First-principles data

| Formula | Space group | Case | Method | Result | measured |
|---|---|---|---|---|---|
| α-quartz GeO₂ | P3₂21 | - | PBEsol | lattice constant a 4.990 Å; lattice constant c 5.692 Å | a = 4.972, c = 5.684 Å (trigonal, C8 type) |
| Si2CGe | R3m | - | PBEsol | lattice constant a 3.392 Å; lattice constant c 35.69 Å; density 3.944 g/cm³; mean distance to the nearest neighbour 2.054 Å; shortest distance between two atoms 1.887 Å | - |
| Al₃Ga₃N₅P | P3m1 | Mg substitutional on Al (site 2 of 3), 1 out of 9 | r2SCAN | lattice constant a 3.244 Å; lattice constant c 16.22 Å; mean distance from the doped site to its 4 nearest neighbours 2.096 Å; change in volume per atom 0.706 % | - |
| S₃Se₂Sn₄Te₃ | Pm | Br substitutional on Se (site 1 of 2), 1 out of 4 | PBE+D3(BJ) | lattice constant a 6.726 Å; lattice constant b 3.900 Å; lattice constant c 12.34 Å; mean distance from the doped site to its 3 nearest neighbours 2.943 Å; change in volume per atom 1.724 % | - |
| BN | - | Si substitutional on B in a sheet, 1 out of 16 | r2SCAN | lattice constant a 2.513 Å; height between the outermost atoms 1.129 Å; mean distance from the doped site to its 3 nearest neighbours 1.702 Å; change in area per atom 0.934 % | - |
| ordered CuS₀.₅Se₀.₅ | P3m1 | - | PBE | lattice constant a 3.888 Å; lattice constant c 17.12 Å | - |
| ordered Mg₀.₈Cd₀.₂Se | Cm | - | r2SCAN | lattice constant a 7.325 Å; lattice constant b 4.229 Å; lattice constant c 17.43 Å | - |
| AlCo₈Ta₃ | C2/m | - | PBE | lattice constant a 8.810 Å; lattice constant b 5.344 Å; lattice constant c 6.790 Å; density 11.70 g/cm³; mean distance to the nearest neighbour 2.481 Å; β of the conventional cell 112.4 ° | - |